Computed values

HSE06 run on V_O with 2 added H near the a-HfO2/a-InGa3Zn2O8 interface, 0.1 angstroms inside the HfO2 (amorphous) from interface 2 (remark: one site in one model; one charge is only metastable; the glass itself may hold the carrier; includes a wider rearrangement of the stack; this method missed its lab check) finished: E(+2/0) − E_V, with E_V of amorphous InGa3Zn2O8 = 3.60 eV